Simulation summary

Crystal & Space group & System & Functional & Remark & Surface energy [J m⁻²] & measured \\
\hline
Zr$_{3}$CN$_{2}$(10$\bar{1}$0) slab & P$\bar{3}$m1 & film 8.5 angstroms in thickness & PET-OMAD-S (machine-learned potential) & - & 3.0 & - \\
In3GaAlSb5 & R3m & (11-20) surface, 9.0 Å film & r²SCAN & - & 0.5 & - \\
VSiC$_{2}$(11$\bar{2}$0) slab & P3m1 & film 7.8 angstroms in thickness & GGA-PBE & - & 2.2 & - \\
wurtzite AlN & P63mc & (10-10) surface, 8.1 Å film & RPBE & doubtful: it includes the strain energy of another functional's geometry & 2.0 & - \\
Al$_{2}$NP(11$\bar{2}$0) slab & R3m & film 6.9 angstroms in thickness & GGA-PBEsol & - & 0.6 & - \\
ordered Sn$_{0.5}$Ge$_{0.5}$O$_{2}$(001) slab & P$\bar{4}$2$_{1}$m & film 18.3 angstroms in thickness & AM05 & doubtful: it includes the strain energy of another functional's geometry & 2.2 & - \\
GeSnC2 & R3m & (11-20) surface, 3.4 Å film & GGA-PBE & - & 0.7 & - \\
ordered W$_{0.6}$Mo$_{0.4}$(001) slab & C2/m & film 14.9 angstroms in thickness & EAM (force field) & - & 2.5 & - \\
α-quartz silicon dioxide(0001) slab & - & film 5.5 angstroms in thickness & non-SCC DFTB (tight binding) & - & 1.6 & SiO2 (quartz, P3121): mean surface energy 0.78 J/m² (powder) \\
Ag2CuSn & P21/m & (010) surface, 9.1 Å film & r²SCAN & - & 0.7 & - \\
MgS2 & R-3m & (11-20) surface, 7.9 Å film & rVV10 & doubtful: it includes the strain energy of another functional's geometry & 0.7 & - \\
BAlN$_{2}$(010) slab & Pmn2$_{1}$ & film 15.1 angstroms in thickness & DFT-LDA & doubtful: it includes the strain energy of another functional's geometry & 6.1 & - \\
Cs2O & R-3m & (11-20) surface, 4.2 Å film & GGA-PBE & - & 0.1 & - \\
zinc-blende indium(III) phosphide(110) slab & F$\bar{4}$3m & film 8.2 angstroms in thickness & Vashishta (force field) & - & 0.6 & surface energy 0.86 J/m² (single crystal, (110) face, indentation bend fracture) \\
MnP-type nickel germanide(010) slab & - & film 3.4 angstroms in thickness & GGA-PBEsol & - & 1.5 & - \\
AlTaCSi(11$\bar{2}$0) slab & R3m & film 6.1 angstroms in thickness & r²SCAN & - & 1.9 & - \\